First-principles data

In2PSb (R3m), neutral P vacancy, 28-atom cell
functional: DFT (r2SCAN)
average outward movement of the atoms coordinating the defect site: -0.294 Å
largest displacement of a host atom: 1.207 Å